crystal	space group	case	method	minimum optical phonon frequency ω_min at the Γ point (imaginary modes negative) [cm⁻¹]
CaAsH	P21/m	lattice parameters set to SrAsH values	hybrid DFT (HSE06)	71.19